| Compound | Space group | Case | Functional | Lowest Γ-point phonon frequency excluding acoustic modes (imaginary reported as negative) [cm⁻¹] | ⟨ε<sub>∞</sub>⟩ | Mean long-wavelength refractive index |
|---|---|---|---|---|---|---|
| Be4 Hg1 S5 | I-4m2 | -3% strain along [110], no Poisson relaxation | r2SCAN | 21.09 | 5.715 | 2.391 |